Computed values

## Na4O4Pb [No. 2]
r2SCAN meta-GGA results
modulus of elasticity in shear: 23 GPa
Young's modulus: 59 GPa

## Nb7Ga24Bi [P4/mmm]
r2SCAN meta-GGA results
modulus of elasticity in shear: 71 GPa
Young's modulus: 178 GPa

## CrNi16O48Sr15 [No. 1]
r2SCAN+U results
modulus of elasticity in shear: 49 GPa
Young's modulus: 124 GPa

## CoGeY [No. 62]
r2SCAN+rVV10 results
modulus of elasticity in shear: 68 GPa
Young's modulus: 165 GPa